Simulation summary

low-density amorphous structure of InGaZnO4 at 5.24 grams per cubic centimetre, Zn atom (bonded to 4 O; 2.47 Å from the defect) at interstitial H (charge +1; as a hydroxyl; nearest metals Ga at 2.3 Å, Zn at 2.5 Å, In at 2.6 Å, Ga at 2.8 Å and Zn at 3.4 Å); r²SCAN (remark: such values missed their lab check; a learned potential made the glass; includes a lasting rearrangement of the glass); zinc-67 quadrupolar coupling C_Q: -13.4 MHz; electric-field-gradient (EFG) asymmetry η: 0.67